Q: What does revTPSS give for Sr2Ag2Al in Fdd2?
A: The atomic volume is 26.9 A^3/atom.

Task: estimate the r²SCAN result for Ge5Te6 in C2/m.
Answer: formation enthalpy 0.01 eV atom⁻¹

Q: What does r2SCAN+rVV10 give for a (310) slab of CaLi2GeSe4 in I-42m?
A: The surface energy per unit area is 0.56 J m-2.

Q: What does r²SCAN give for SnHf4C3 in P6_3/mmc?
A: The formation enthalpy is -0.98 eV atom⁻¹.

Q: What does r²SCAN give for GdAsTe in Pnma?
A: The net magnetization is 0.00 μB per atom.

Task: estimate the r²SCAN result for a (211) slab of SnKTe2 in I4/mcm.
Answer: WF 3.81 eV

Q: What does PET-MAD, on structures that it relaxed and DFT didn't give for the (130) surface of Ti3SnO in Cmcm (remark: on (130), with the saddle 0.30 eV below the gas)?
A: The NH3 dissociation barrier starting from the gas-phase molecule, with energies and relaxed structures from a machine-learned interatomic potential is 0.00 eV.

Q: What does r²SCAN give for KGe3As3 in Pnma?
A: The ρ_calc is 4.25 g/cm^3, the energy above the lowest-energy combination of other phases is 18 meV/atom and the cohesive energy (E_coh) is 3.26 eV atom⁻¹.

Task: estimate the LDA result for CaLaAlO4 in I4mm.
Answer: atomic volume 11.6 A^3/atom

As measured, TiO2 (P42/mnm) has a formation enthalpy of -218 kcal/mol (rutile, 298 K).
Task: estimate the r²SCAN result for rutile TiO2 in P42/mnm.
Answer: formation enthalpy -3.33 eV atom⁻¹

Task: estimate the r²SCAN result for PrNiSb2 in P4/nmm.
Answer: ρ_calc 7.67 g/cm^3, energy above the lowest-energy combination of other phases 44 meV/atom and Fermi-level density of states 0.57 per eV per atom

Task: estimate the DD-RSH-CAM with spin-orbit coupling result for GaLa3O6 in Cmc2_1.
Answer: calculated Eg^dir − Eg (DD-RSH-CAM) 0.15 eV

Q: What does r²SCAN give for SnZnAsP in I2_12_12_1?
A: The ρ_calc is 5.04 g/cm^3, the energy above the lowest-energy combination of other phases is 5 meV/atom and the cohesive energy (E_coh) is 3.01 eV atom⁻¹.

Task: estimate the r²SCAN result for HfNiAl in P-62m.
Answer: atomic volume 15.4 A^3/atom

Task: estimate the r²SCAN result for corundum-type Mg4Ta2O9 in P-3c1.
Answer: calculated smallest direct gap 4.85 eV

Task: estimate the r²SCAN result for TiY15Ge16O56 in Cm.
Answer: ρ_calc 5.89 g/cm^3, energy above the lowest-energy combination of other phases 12 meV/atom and cohesive energy (E_coh) 6.09 eV atom⁻¹